Calculated properties

Within r2SCAN+D3(BJ), V₂S₅ (P2₁/m, no. 11) is found to have a nearest-neighbor distance averaged over V atoms of 2.032 Å.